Q: What does PBEsol on r2SCAN geometries give for Nb-site K in amorphous NbN (mean value over the sites sampled) (remark: not checked against measurements; a learned potential made the glass; only 1 site gave a value; sites were chosen for an easy hop of the host's atom)?
A: The barrier to hop into a neighbouring Nb vacancy is 0.53 eV and the activation energy of the vacancy hop relative to Nb's own (barrier difference less binding) is -2.11 eV.